Simulation summary

When a (1 0 0) slab of NiTiSi₂ (space group #31) (film thickness 5.7 Å) is calculated with LDA, the work function is 4.6 eV.
We ran PBE on the neutral point defect Te_{S} (site 2 of 3) in Zn₅S₃SeTe (space group #8) (supercell of 30 atoms) and found that its calculated widest gap near the Fermi level is 0.355 eV and its calculated gap between filled and empty levels is 0.355 eV.
When a (0 1 0) slab of ScKBr₄ (space group #65) (film thickness 21.2 Å) is calculated with PBEsol, the electron affinity is 4.2 eV.
We ran PBEsol on a (11-20) slab of AgCoSi₄ (space group #166) (film thickness 3.8 Å) and found that its work function is 4.8 eV.
We ran PBE on the neutral point defect Cu_{Ga} in AlGaCu (space group #216) (vs. pure elements, 24 atoms/cell) (remark: doubtful: it includes the strain energy of another functional's geometry) and found that its defect formation energy is 0.3 eV.
We ran PBEsol on a neutral Hf vacancy in HfTi3C2N2 (space group Pmm2) (32-atom cell, from the pure elements) (remark: doubtful) and found that its defect formation energy is 6.2 eV.
When CuIrGe₂ (space group #58) is calculated with PET-MAD-S 1.6 (machine-learned potential) (remark: without LO-TO splitting), the top optical phonon is 267 cm-1.
When a (1 0 0) slab of Al₂GaAs₃ (space group #44) (film thickness 6.0 Å) is calculated with MACE-MPA-0 (machine-learned potential), the surface energy is 0.6 J/m2.
We ran PBEsol on MoNb₂TaAs₈ (space group #8) and found that its energy of formation is -0.5 eV/atom.
We ran PET-OMat-S (machine-learned potential) on a (1 0 0) slab of Al₅P₃As₂ (space group #44) (film thickness 4.0 Å) and found that its surface energy is 0.6 J/m2.
We ran HSE06 on BiNa₃Se₄ (space group #217) and found that its calculated widest gap near the Fermi level is 1.837 eV and its calculated gap between filled and empty levels is 0.856 eV.
We ran HSE06 on a (11-20) slab of Cd₄SSeTe₂ (space group #160) (film thickness 8.8 Å) and found that its ionization energy is 6.0 eV.
When a (0 1 0) slab of VTiO₄ (space group #7) (film thickness 4.6 Å) is calculated with PBE (remark: doubtful: it includes the strain energy of another functional's geometry), the surface energy is 0.7 J/m2.
When the point defect Pd_{Rh} in Al₂CoRh (space group #123) (doped with 25% palladium) is calculated with PBEsol, the density of states within about 0.4 eV of the Fermi level is 0.411 states/eV per atom, the spin polarisation near the Fermi level is 15.32 %, the net spin moment of the cell is 1.605 μB and the largest spin moment on one atom is 0.445 μB.
We ran HSE06 on a neutral O vacancy in Cu2O (space group Pn-3m) (24-atom cell) and found that its calculated widest gap near the Fermi level is 2.212 eV and its calculated gap between filled and empty levels is 2.212 eV. Experiment gives undoped Cu2O (cuprite, Pn-3m) a band gap of 2.2 eV.
When the (0001) surface of corundum-type Ti2O3 (space group R-3c) (9.3 Å film) is calculated with LDA, the density of states within about 0.2 eV of the Fermi level is 1.049 states/eV per atom.